First-principles data

Compound  Space group  Method  Result
BaSr2F8  Cm  r²SCAN  mean Bader charge (Ba) 1.75 e; mean Bader charge (Sr) 1.72 e; mean Bader charge (F) -0.65 e
cesium dodecachlorododecaborate  Fm-3  r²SCAN+rVV10  mean Bader charge (Cs) 0.90 e; mean Bader charge (B) 0.57 e; mean Bader charge (Cl) -0.72 e
Pd5AgAl6  P2/m  r²SCAN  mean Bader charge (Pd) -1.85 e; mean Bader charge (Ag) -1.15 e; mean Bader charge (Al) 1.73 e
Sr4CaYCu4Co2O14  C2/m  r²SCAN+U  mean Bader charge (Sr) 1.62 e; mean Bader charge (Ca) 1.58 e; mean Bader charge (Y) 2.23 e; mean Bader charge (Cu) 1.10 e; mean Bader charge (Co) 1.55 e; mean Bader charge (O) -1.27 e
La8AsSe3S4  R-3m  r²SCAN+rVV10  mean Bader charge (La) 1.57 e; mean Bader charge (As) -1.80 e; mean Bader charge (Se) -1.46 e; mean Bader charge (S) -1.60 e
CsCuAmS3  Cmcm  r²SCAN+rVV10  mean Bader charge (Cs) 0.81 e; mean Bader charge (Cu) 0.52 e; mean Bader charge (Am) 1.75 e; mean Bader charge (S) -1.03 e
SrIr4P3  P4/mmm  r²SCAN  mean Bader charge (Sr) 1.46 e; mean Bader charge (Ir) -0.31 e; mean Bader charge (P) -0.07 e
Zn4OF6  P4_2/nmc  r²SCAN  mean Bader charge (Zn) 1.48 e; mean Bader charge (O) -1.25 e; mean Bader charge (F) -0.78 e
In2Ge2O7  Fd-3m  r²SCAN  mean Bader charge (In) 2.02 e; mean Bader charge (Ge) 2.57 e; mean Bader charge (O) -1.31 e
Sr2RuAgN  P4/mmm  r²SCAN  mean Bader charge (Sr) 1.36 e; mean Bader charge (Ru) -0.31 e; mean Bader charge (Ag) -0.99 e; mean Bader charge (N) -1.42 e
C14H15NO3S  P2_1  r²SCAN+rVV10  mean Bader charge (C) 0.06 e; mean Bader charge (H) 0.09 e; mean Bader charge (O) -1.32 e; mean Bader charge (N) -1.42 e; mean Bader charge (S) 3.16 e
NbNiCu  Immm  r²SCAN  mean Bader charge (Nb) 0.98 e; mean Bader charge (Ni) -0.55 e; mean Bader charge (Cu) -0.43 e
Ni4PtZn3  Pmma  r²SCAN  mean Bader charge (Ni) -0.05 e; mean Bader charge (Pt) -0.79 e; mean Bader charge (Zn) 0.33 e
TaNi6Zn  P-6m2  r²SCAN  mean Bader charge (Ta) 1.29 e; mean Bader charge (Ni) -0.28 e; mean Bader charge (Zn) 0.41 e
LaPd3Se4  Pm-3n  r²SCAN  mean Bader charge (La) 1.85 e; mean Bader charge (Pd) 0.15 e; mean Bader charge (Se) -0.57 e
Pu3Cl3F5  P-62m  r²SCAN+U  mean Bader charge (Pu) 2.10 e; mean Bader charge (Cl) -0.75 e; mean Bader charge (F) -0.81 e